Compound, Space group, Case, Method, Remark, Result
magnesium copper arsenide (MgCuAs), F-43m, -, r2SCAN meta-GGA, -, density 5.35 g/cm³; energy above competing phases 52 meV/atom; cohesive energy 3.22 eV/atom; states at Fermi level 0.02 per eV per atom
silver copper cobalt oxide (Ag2CuCoO4), P2/m, (100) surface plane, r2SCAN meta-GGA, may be polar, surface energy 0.9 J/m2